O_i^0 in tetragonal Cu9Al2Ge [#123] (48-atom cell, μi = μi(pure element)) was studied in DFT-PBEsol, where its formation energy equals -0.80 eV. Ta_Rh^0 in hexagonal Ta4Rh3 [#191] (supercell size: 28 atoms, chemical potential limit: Ta-rich) was studied in DFT-HSE06 (remark: doubtful: it includes the strain energy of another functional's geometry), where its formation energy equals 0.07 eV. Si_S^0 (site 1 of 3) in monoclinic europium(II) thiosilicate [#11] (28-atom cell, μi = μi(pure element)) was studied in PET-OMat-S (machine-learned potential), where its formation energy equals 3.43 eV. Within DFT-HSE06, Pt_Al^0 in tetragonal ScPt6Al [#123] (32-atom cell, μi = μi(pure element)) (remark: doubtful: it includes the strain energy of another functional's geometry) is found to have a formation energy of 4.04 eV. Within optB86b-vdW, a neutral S interstitial in Mo2S3Te [P2/m] (24-atom cell, from the pure elements) (remark: doubtful: it includes the strain energy of another functional's geometry) is found to have a formation energy of 1.04 eV. Cu_i^0 in orthorhombic MoVS3Se [#25] (24-atom cell, μi = μi(pure element)) was studied in DFT (LDA) (remark: doubtful: it includes the strain energy of another functional's geometry), where its formation energy equals -0.69 eV. Ga_As^0 (site 1 of 3) in monoclinic Ga7AlN5As3 [#8] (32-atom cell, μi = μi(pure element)) was studied in DFT (LDA) (remark: doubtful: it includes the strain energy of another functional's geometry), where its formation energy equals 1.01 eV. Within DFT-r2SCAN, Va_V^0 (site 2 of 2) in hexagonal V4AuCuC2 [#187] (32-atom cell, μi = μi(pure element)) is found to have a formation energy of 3.71 eV. Ga_i^0 in orthorhombic SrGa2B2O7 [#63] (48-atom cell, μi = μi(pure element)) was studied in MS1 (remark: doubtful: it includes the strain energy of another functional's geometry), where its formation energy equals 5.08 eV. Within DFT-r2SCAN, Va_Si^0 in monoclinic CdSnSiO5 [#15] (48-atom cell, μi = μi(pure element)) is found to have a formation energy of 13.37 eV. A neutral V vacancy (next to 2 Rh and 6 V) in V8Rh [I4/mmm] (27-atom cell, Rh-rich) was studied in DFT-HSE06 (remark: doubtful: it includes the strain energy of another functional's geometry), where its formation energy equals 2.93 eV. Va_Br^0 in hexagonal caesium nickel bromide [#194] (30-atom cell, μi = μi(pure element)) was studied in GAM (remark: doubtful: it includes the strain energy of another functional's geometry), where its formation energy equals 1.09 eV.